[RPBE ΔSCF on r2SCAN+rVV10 geometries] clean RuAl(110), surface Ru atom (bonded to H, 6 Al and 4 Ru, and to C and Hf of the adsorbate; 0.2 Å above the adsorbate-free surface's top heavy atom) beside reacted HfCp(NMe2)3 (split into C11H22HfN3 (on Al and Ru) and H (on Ru)), at a coverage of 1.00/nm² (remark: its lab check passed, but had no case like this; other products may be lower): ruthenium 3d5/2 core-electron binding energy shift (ΔCEBE) from the same level in the substrate = 0.69 eV
[HSE] interstitial Fe inside the layer in free-standing monolayer 2H-MoS2 (remark: the same atoms are lower as another defect; such sites, shapes and spins missed their lab check): Fe–S bond length to the nearest neighbor (q = 0) = 2.14 angstrom, Bader net charge on iron in charge state 0 = 0.69 e
[TASK on r2SCAN geometries] Ta-doped β-Ga₂O₃ (C2/m, 8.33% of Ga sites substituted, 3.2×10²¹ cm⁻³), dopants: neutral and periodic, site neighbors: 6 O, lattice: undoped r2SCAN, SOC: off (remark: not checked against measurements; one dopant per cell can't show mixed charge states; dopant states pin the Fermi level, so the carrier count is an estimate): number of conduction-band electrons per donor = 0.40
[PBEsol with a finer k-mesh on r2SCAN+rVV10 geometries] MFM capacitor at V = 0 (film: Pca21 HfO₂ (001), both electrodes: NbN (111) with N termination), film thickness 8 cation planes, misfit strain taken up by rock-salt NbN, sharp interfaces, no domain walls, P measured from cubic fluorite (remark: the same calculation in HSE06 missed its lab check; an electrode reconstructed): n-type SBH (polarization away from the interface) = 2.75 eV, electron barrier height for polarization directed toward the interface = 3.67 eV, Schottky barrier for holes Φ_Bp (P away from the contact) = 1.74 eV, φ_Bp at the interface where P points from the film into the electrode = 0.82 eV
[r2SCAN+rVV10] SiMe4 adsorbed on Si(100)-(2×1), with one H on each dimer atom, associative (non-dissociative) adsorption at 0.85 nm⁻²: E_def,surf = 0.00 eV, deformation energy of the adsorbate = 0.00 eV, adsorbate-surface interaction energy E_int at the adsorbed geometry = -0.28 eV, non-local dispersion part of the adsorption energy = -0.23 eV
[optB88-vdW//rev-vdW-DF2] BC adsorbed on the Al/Sc-terminated Al₃Sc(111) surface (remark: the same calculation in rev-vdW-DF2 missed its lab check): formation energy E_f with respect to gaseous BH₃, CH₄ and H₂ = 0.72 eV
[ωB97M-V/SMD//B3LYP-D4] Si–Si bond cleavage by HF in water at the (100)-like SiH₂-Si edge site of the H-terminated Si10 cage cluster, 3 more waters included explicitly, 1 mol dm⁻³ etchant, proceeds directly with no adduct (remark: this method missed its lab check): ΔG‡(25 °C, largest rise from reactants or any earlier minimum) = 108.4 kJ mol⁻¹, common logarithm of the transition-state theory (TST) rate per bond per second in 1 molar etchant at 25 °C = -6.2, base-10 logarithm of the second-order rate constant per bond in L/(mol·s) from the Eyring equation at 25 °C and infinite dilution = -6.2
[HISS] Si(001)/SiO₂/Al₂O₃ stack on the silicon substrate, interface 3, the second interface of SiO2 with Al2O3 (remark: one small model of the interface; the same calculation in HSE06 missed its lab check): valence band offset, E_V(a-SiO₂) − E_V(a-Al₂O₃) = -0.51 eV, ΔE_C = E_C(a-Al₂O₃) − E_C(a-SiO₂) = -1.53 eV
[r2SCAN-D4/SMD//B3LYP-D4 with no outer waters] aqueous conversion of [Co(C3H4N2)(OH)(H2O)4]⁺ (octahedral, quartet, ligand bound by 1 ring N, protonated at ring N) to [Co(C3H4N2)(OH)(H2O)2]⁺ (tetrahedral, quartet, ligand bound by 1 ring N, protonated at ring N), balanced by liquid water; ligand, in any protonation state: imidazole (remark: not checked against measurements): ΔG°(25 °C) = 0.8 kJ mol⁻¹
[transition-state theory on r2SCAN+rVV10] amorphous SiO2 with 4.1 OH per nm², bis(2,4-dimethylpentadienyl)ruthenium adsorbed on a full inhibitor layer of (dimethylamino)trimethylsilane (bound by SiMe3(NMe2) + H* → SiC3H9* + C2H7N; 2.8 per nm²), 1.45 nm² cell, gas at 10 Pa (remark: not checked against measurements; one patch of a glass that a learned potential made; the slab has a lower form; with estimated vibrations): log10 of the equilibrium site occupancy (fraction of sites) by the intact molecule at 250 °C, neglecting reactions = -10.2
[rev-vdW-DF2] dissociation step *CH₃OH → *CH₃ + *OH on the (111) facet of Ir (remark: this method missed its lab check): activation energy from the adsorbed reactant = 2.15 eV, apparent activation energy relative to the gas-phase reactant = 1.44 eV
[r2SCAN+rVV10] bare (001) face of TiSi₂ in the C54 structure (Strukturbericht notation), dicarbonyl(methylcyclopentadienyl)(nitrosyl)molybdenum adsorbed, supercell area of 1.57 nm² (remark: the adsorbed molecule has a nearly broken bond; the slab has a lower form): shortest oxygen–titanium distance, from the molecule to the surface = 1.89 angstrom, shortest nitrogen–silicon distance, from the molecule to the surface = 1.79 angstrom, shortest molybdenum–silicon distance, from the molecule to the surface = 2.52 angstrom, adsorption-induced elongation of the molecule's longest-stretched N-O bond = 26 %, q_Bader of the adsorbed molecule = -3.94 e
[GGA-PBEsol] tetragonal (P42/nmc) ZrO₂:Sr with Sr at a cation-site fraction of 6.25% and compensating V_O at an O-site fraction of 3.12%, in-plane lattice fixed to the polar phase's (111) plane at +2% biaxial strain, most stable orientation of this phase, one Zr₃₀Sr₂O₆₂ special quasirandom structure (remark: not checked against measurements; the tetragonal cell is distorted, and is tetragonal only on average; the atoms moved further after the cell was relaxed, which leaves some stress): pseudocubic short-axis length = 5.121 angstrom, intermediate pseudocubic lattice constant = 5.151 angstrom, maximum pseudocubic lattice parameter = 5.235 angstrom
[r²SCAN] non-crystalline InGaZnO₄ formed by cooling at 270 kelvin per picosecond, In atom (bonded to 5 O; 3.78 Å from the defect) at an O vacancy holding two H (charge +2; as one H on metal and a hydroxyl; the missing O was bonded to 1 In, 1 Ga and 2 Zn; nearest metals Ga at 1.8 Å, Zn at 2.1 Å, In at 2.3 Å, Zn at 2.5 Å and Zn at 3.3 Å) (remark: such values missed their lab check, which had only other elements; a learned potential made the glass): C_Q (e²qQ/h) of ¹¹⁵In = -193 MHz, EFG asymmetry parameter η = 0.87
[ωB97X-D3(BJ)] product adduct in the gas-phase ligand-exchange reaction of Al(CH₃)₂Cl with AlH₃ to give AlH(CH₃)₂ and AlH₂Cl, spin-zero state: Al–Cl distance (bond formed in the reaction) = 2.10 angstrom, Al–Cl Mayer BO (bond made in the reaction) = 1.14
[RPBE//rev-vdW-DF2] Rh(111) with adsorbed CH₂C(O)O (remark: the same calculation in rev-vdW-DF2 missed its lab check): formation energy E_f with respect to gaseous CH₄, H₂O and H₂ = 3.68 eV
[r2SCAN on r2SCAN+rVV10 geometries] bare NiAl(110), N atom (bonded to 2 C and Al, and to Al of the surface; one of 2 alike) of intact adsorbed Al(NMe2)3, coverage 1.08 per nm²: Bader effective charge of nitrogen in the ground state = -1.57 e, net Bader charge of the core-ionized nitrogen atom, core-hole charge included = -1.35 e, ΔN_Bader of the adsorbate (core-hole state minus ground state, overestimates charge transfer) = 0.42
[scalar-relativistic Hartree-Fock] isolated neutral Ni–La atom pair, pair energy minus the sum of the isolated-atom energies, lowest state found (remark: not checked against measurements): energy relative to the separated atoms at R = 0.7 Å = 711.5 eV, energy relative to the separated atoms at R = 0.8 Å = 420.5 eV, energy relative to the separated atoms at R = 0.9 Å = 248.9 eV, energy relative to the separated atoms at R = 1 Å = 149.3 eV, energy relative to the separated atoms at R = 1.1 Å = 91.81 eV, energy relative to the separated atoms at R = 1.2 Å = 57.82 eV
[HSE06 on r2SCAN+rVV10 geometries] freestanding HfO₂ membrane with (001) faces and 4 cation layers, derived from the polar oIII polymorph (Pca2_1), polar axis [001], clean surfaces, cell relaxed in plane, unrelaxed areas, surfaces named by the polarization before relaxation (remark: not checked against measurements): E(parent bulk) − E(monoclinic P21/c bulk) = 72.4 meV per cation
[PBE0-D3(BJ)] the gas-phase reaction RuCpEt(CO)2 + H2O → RuCp(OH)(CO)2 + C2H6 (remark: not checked against measurements; the barrier from the reactants' complex may be much higher): single-step enthalpy barrier at 298 K from separated reactants = 205.1 kJ mol⁻¹, ΔS‡ (298 K, 1 bar), one step, relative to separated reactants = -148 J/(mol K)
[r2SCAN ΔSCF on r2SCAN+rVV10 geometries] bare TiN(100), surface N atom (bonded to 5 Ti, and to Ti of the adsorbate; 0.1 Å above the adsorbate-free surface's top heavy atom) beside intact adsorbed TiCl4, coverage 0.86 per nm² (remark: its lab check passed, but had no case like this): N 1s core-electron binding energy (CEBE) from E_F on a scale anchored to one measured line = 397.64 eV, nitrogen 1s core-electron binding energy shift (ΔCEBE) from the same level in the substrate = 0.42 eV, initial-state contribution to the N 1s core-level shift relative to the substrate peak = 0.37 eV, core-hole screening contribution to the N 1s BE shift relative to the substrate signal = 0.05 eV
[r2SCAN + Landauer transport] the Σ73 (11 -3 4)[11-2] symmetric tilt grain boundary in bcc W (remark: this method missed its lab check; may not be converged): resistance-area product = 1.56 fΩ m², mean electron reflectivity = 57.3 %, Landauer conductance divided by cross-sectional area = 0.3676 ×10¹⁵ S/m²
[r²SCAN] amorphous Ga2O3, Ga atom (neighbours O at 1.81, 1.85, 1.88 and 1.89 Å; nearest metal Ga at 3.00 Å; 2.45 Å from the defect) at an O vacancy (charge +2; the missing O was bonded to 2 Ga; nearest metals Ga at 2.4 Å, Ga at 2.7 Å, Ga at 3.0 Å, Ga at 3.3 Å and Ga at 3.5 Å) (remark: not checked against measurements; a learned potential made the glass; without the cell's charged background, about 0.2 eV higher per unit of positive charge; with the core hole its sign may differ): initial-state gallium 1s core-electron binding energy minus its mean value in the film without defects = 0.77 eV, Ga 1s BE shift (initial state only, same atom, defective minus pristine) = 0.77 eV
[CCSD(T)//ωB97X-D3(BJ)] gas-phase dissociation VO(OMe) → VO + OCH3 (remark: not checked against measurements; some of this molecule's thresholds have a large triples correction): bond dissociation energy at 0 K = 4.10 eV